DFT results

Crystal	Symmetry	System	Theory	Nearest-neighbour distance dNN of Bi (neighbour: N), charge -2 [angstrom]	off-center displacement of Bi (charge state -2) [angstrom]	Nearest-neighbour distance dNN of Bi (neighbour: N), charge -3 [angstrom]	off-center displacement of Bi (charge state -3) [angstrom]
orthorhombic Si₂CN₄	Aea2, No. 41	Bi_Si defect	HSE06	2.24	1.09	2.24	1.25